Computed values

Task: estimate the MACE-MPA-0 (machine-learned potential) result for ordered Zr$_{0.5}$Hf$_{0.5}$O$_{2}$ (space group No. 123) (under 5 GPa pressure).
Answer: frequency of the lowest Γ-point optical mode (negative values denote imaginary frequencies) -182.2 cm^-1

Q: What does SevenNet-0 (machine-learned potential) give for lanthanum zinc titanate (La$_{2}$ZnTiO$_{6}$) (space group No. 225)?
A: The frequency of the lowest Γ-point optical mode (negative values denote imaginary frequencies) is -244.6 cm^-1.